Computed values

formula	space group	case	method	remark	result
CoCu7Pd	Imm2	-	MACE-MPA-0 (machine-learned potential)	-	atomic volume 12 Å³/atom
HfN2Sc	R-3m, No. 166	(11-20) surface plane, 7.9-Å-thick slab	DFT (r2SCAN)	-	surface energy γ 3.1 J m-2
kesterite-type Cu2GeTe4Zn	-	gallium-for-germanium substitution (Ga(Ge)), 1 out of 5	hybrid DFT (HSE06)	doubtful: it includes the strain energy of another functional's geometry	ΔE_sub -0.6 eV
MnP-type IrSi	Pnma, No. 62	(1 1 0) surface plane, 9.8-Å-thick slab	vdW-DF-cx	doubtful: it includes the strain energy of another functional's geometry	surface energy γ 2.5 J m-2
Rh5Zn	-	film with its surfaces parallel to the (101) planes, roughly 10 Å in thickness, a {331} face of the cubic parent, outermost rhodium substituted with platinum	DFT-PBEsol	-	N(E) within ~0.2 eV of EF 1.249 states/eV per atom
MnSi2V5	P-4m2, No. 115	nickel-for-silicon substitution (Ni(Si)), 1 out of 8	BEEF-vdW	-	N(E) within ~0.4 eV of EF 0.972 states/eV per atom
AlAu2Ti2Tl	P-4m2, No. 115	-	PET-OMat-S+D3(BJ) (machine-learned potential)	-	bulk modulus B0 116 GPa
MgCo6GaC2	Fm-3m	-	PBEsol+DMFT	-	largest long-lived d-shell local moment in the paramagnetic state 0.326 μB; largest instantaneous d-shell magnetic moment 1.443 μB
Ca2Ni2Zn	Immm, No. 71	neutral missing nickel atom (V(Ni)), supercell of 40 atoms	DFT (r2SCAN)	-	N(E) within ~0.4 eV of EF 0.532 states/eV per atom
Ca2O3Zn	Cmc2_1, No. 36	phosphorus-for-oxygen substitution (P(O)) (4-fold site), 1 out of 24	DFT (r2SCAN)	doubtful: the result may have an error that comes from the set-up or the analysis	average distance from the dopant site to its 4 nearest neighbors 2.456 angstrom
Al2MoTi	Imm2, No. 44	-	r2SCAN+D3(BJ)-ATM	-	formation energy per atom -0.3 eV per atom
Ca3Mg4	P6_3/m, No. 176	(0001) surface plane, 10.9-Å-thick slab	DFT (r2SCAN)	doubtful	N(E) within ~0.2 eV of EF 0.828 states/eV per atom
GaNNb2	P6_3/mmc, No. 194	zinc-for-gallium substitution (Zn(Ga)), 25% Zn doping	LDA (VWN)	-	N(E) within ~0.4 eV of EF 0.487 states/eV per atom
wurtzite-derived Mg2SbN3	Cmc21	(100) surface, 10.3 Å film	DFT (r2SCAN)	-	VBM depth below vacuum 5.1 eV
AgCo2S4	I4_1/amd, No. 141	bismuth-for-silver substitution (Bi(Ag)), 1 out of 4	AM05	-	N(E) within ~0.4 eV of EF 0.432 states/eV per atom
AuInPd4	C2/m, No. 12	(1 0 0) surface plane, 12.6-Å-thick slab	PET-MAD-S 1.6 (machine-learned potential)	-	surface energy γ 1.6 J m-2